{"compound": "Al3LuSe6", "space_group": "#163", "method": "r2SCAN", "calculated density [g/cm³]": 3.46, "decomposition energy (negative if stable) [meV per atom]": -1, "cohesive energy (E_coh) [eV per atom]": 4.31}
{"compound": "Ba2I6Sr", "space_group": "#189", "method": "vdW-DF-cx", "calculated density [g/cm³]": 5.36, "decomposition energy (negative if stable) [meV per atom]": -7}